Calculated properties

| Crystal | System | Functional | Remark | Result |
|---|---|---|---|---|
| SnO<sub>2</sub>:Ti (P42/mnm, 2.08% of Sn sites, [Ti] = 5.7×10²⁰ cm⁻³) | periodic arrangement of neutral dopant atoms, cell size and shape as in the undoped r2SCAN bulk | r²SCAN | not checked against measurements | mean linear lattice strain if the cell were freed -0.093 %; lattice strain along c if the cell were freed -0.141 %; lattice strain perpendicular to c if the cell were freed -0.069 %; linear lattice strain per dopant density -1.62 Å³; calculated change in the band gap from the dopants' lattice strain alone 0.034 eV |
| 4H-SiC:Bi (P63mc, [Bi] = 3.0×10²¹ cm⁻³, 6.25% of C sites) | periodic array of neutral dopants, site beside 4 Si (hexagonal), at the undoped r2SCAN lattice, site symmetry 3m | r²SCAN | not checked against measurements; another form is close in energy, and other methods may prefer it | mean linear lattice strain if the cell were freed 2.564 %; lattice strain along c if the cell were freed 3.150 %; lattice strain perpendicular to c if the cell were freed 2.270 %; linear lattice strain per dopant density 8.48 Å³; calculated change in the band gap from the dopants' lattice strain alone -0.040 eV |
| ZnO (P63mc) with Ge on 6.25% of the Zn sites (2.6×10²¹ cm⁻³) | periodic array of neutral dopants, at the undoped r2SCAN lattice | r²SCAN | not checked against measurements | mean linear lattice strain if the cell were freed 0.453 %; lattice strain along c if the cell were freed 1.532 %; lattice strain perpendicular to c if the cell were freed -0.087 %; linear lattice strain per dopant density 1.71 Å³; calculated change in the band gap from the dopants' lattice strain alone -0.040 eV |
| Be-doped GaN (P63mc, 2.08% of Ga sites substituted, 9.2×10²⁰ cm⁻³) | periodic arrangement of neutral dopant atoms, cell size and shape as in the undoped r2SCAN bulk | r²SCAN | not checked against measurements | mean linear lattice strain if the cell were freed -0.219 %; lattice strain along c if the cell were freed -0.191 %; lattice strain perpendicular to c if the cell were freed -0.234 %; linear lattice strain per dopant density -2.40 Å³; calculated change in the band gap from the dopants' lattice strain alone 0.043 eV |
| ZnO (P63mc) with Ti on 6.25% of the Zn sites (2.6×10²¹ cm⁻³) | periodic array of neutral dopants, at the undoped r2SCAN lattice | r²SCAN | not checked against measurements | mean linear lattice strain if the cell were freed 0.541 %; lattice strain along c if the cell were freed 0.337 %; lattice strain perpendicular to c if the cell were freed 0.642 %; linear lattice strain per dopant density 2.04 Å³; calculated change in the band gap from the dopants' lattice strain alone -0.020 eV |
| hexagonal ZnO (P63mc) with Y substituting for 6.25% of the Zn atoms (2.6×10²¹ cm⁻³) | periodic arrangement of neutral dopant atoms, cell size and shape as in the undoped r2SCAN bulk | r²SCAN | not checked against measurements | mean linear lattice strain if the cell were freed 1.192 %; lattice strain along c if the cell were freed 0.671 %; lattice strain perpendicular to c if the cell were freed 1.453 %; linear lattice strain per dopant density 4.51 Å³; calculated change in the band gap from the dopants' lattice strain alone -0.044 eV |
| 3C-SiC crystal (F-43m) with 1.5×10²¹ gallium atoms per cubic centimeter incorporated on 3.12% of its silicon sites | periodic arrangement of neutral dopant atoms, cell size and shape as in the undoped r2SCAN bulk | r²SCAN | not checked against measurements | mean linear lattice strain if the cell were freed 0.214 %; linear lattice strain per dopant density 1.42 Å³; calculated change in the band gap from the dopants' lattice strain alone 0.004 eV |
| 4H-SiC (P63mc) with N on 6.25% of the Si sites (3.0×10²¹ cm⁻³) | periodic array of neutral dopants, site beside 4 C (quasi-cubic), at the undoped r2SCAN lattice, site symmetry m | r²SCAN | not checked against measurements; another form is close in energy, and other methods may prefer it | mean linear lattice strain if the cell were freed -0.520 %; lattice strain along c if the cell were freed -1.001 %; lattice strain perpendicular to c if the cell were freed -0.279 %; linear lattice strain per dopant density -1.72 Å³; calculated change in the band gap from the dopants' lattice strain alone 0.036 eV |
| 3C-SiC (F-43m) with N on 1.56% of the C sites (7.6×10²⁰ cm⁻³) | periodic array of neutral dopants, at the undoped r2SCAN lattice | r²SCAN | not checked against measurements | mean linear lattice strain if the cell were freed -0.076 %; linear lattice strain per dopant density -1.01 Å³; calculated change in the band gap from the dopants' lattice strain alone -0.001 eV |
| SiGe (F-43m) with Sn on 1.56% of the Si sites (3.7×10²⁰ cm⁻³) | ordered alloy, periodic array of neutral dopants, at the undoped r2SCAN lattice | r²SCAN | not checked against measurements | mean linear lattice strain if the cell were freed 0.152 %; linear lattice strain per dopant density 4.15 Å³; calculated change in the band gap from the dopants' lattice strain alone 0.007 eV |
| In-site-doped InP (F-43m) with 3.1×10²⁰ Ge atoms per cm³ (1.56% of that sublattice) | neutral dopant superlattice, r2SCAN+rVV10 cell parameters of the undoped host | r²SCAN | not checked against measurements | mean linear lattice strain if the cell were freed -0.029 %; linear lattice strain per dopant density -0.96 Å³; calculated change in the band gap from the dopants' lattice strain alone 0.005 eV |
| Si-substituted InGaZnO<sub>4</sub> (R3m, 11.1% of the Zn sublattice, 1.4×10²¹ cm⁻³) | Ga and Zn occupying separate layers, ordered neutral dopants, lattice vectors from the r2SCAN-relaxed undoped crystal | r²SCAN | not checked against measurements | mean linear lattice strain if the cell were freed 0.226 %; lattice strain along c if the cell were freed 0.476 %; lattice strain perpendicular to c if the cell were freed 0.101 %; linear lattice strain per dopant density 1.66 Å³; calculated change in the band gap from the dopants' lattice strain alone -0.033 eV |
| O-doped GaN (P63mc, 2.08% of N sites substituted, 9.2×10²⁰ cm⁻³) | periodic arrangement of neutral dopant atoms, cell size and shape as in the undoped r2SCAN bulk | r²SCAN | not checked against measurements | mean linear lattice strain if the cell were freed 0.162 %; lattice strain along c if the cell were freed 0.223 %; lattice strain perpendicular to c if the cell were freed 0.132 %; linear lattice strain per dopant density 1.77 Å³; calculated change in the band gap from the dopants' lattice strain alone -0.036 eV |
| Te-doped Ge (Fd-3m, 3.4×10²⁰ cm⁻³, 0.781 at.% substitutional Te) | periodic arrangement of neutral dopant atoms, cell size and shape as in the undoped r2SCAN bulk | r²SCAN | - | mean linear lattice strain if the cell were freed 0.285 %; linear lattice strain per dopant density 8.35 Å³ |
| Se-substituted InGaZnO<sub>4</sub> (R3m, 2.78% of the O sublattice, 1.4×10²¹ cm⁻³) | crystal with Ga and Zn in separate layers, periodic array of neutral dopants, site beside 1 Ga and 3 Zn, at the undoped r2SCAN lattice, site symmetry m | r²SCAN | not checked against measurements; another form is close in energy, and other methods may prefer it | mean linear lattice strain if the cell were freed 0.704 %; lattice strain along c if the cell were freed 1.127 %; lattice strain perpendicular to c if the cell were freed 0.492 %; linear lattice strain per dopant density 5.16 Å³; calculated change in the band gap from the dopants' lattice strain alone -0.092 eV |
| 3C-SiC crystal (F-43m) with 3.0×10²¹ tellurium atoms per cubic centimeter incorporated on 6.25% of its carbon sites | periodic arrangement of neutral dopant atoms, cell size and shape as in the undoped r2SCAN bulk | r²SCAN | not checked against measurements | mean linear lattice strain if the cell were freed 2.115 %; linear lattice strain per dopant density 7.00 Å³; calculated change in the band gap from the dopants' lattice strain alone 0.041 eV |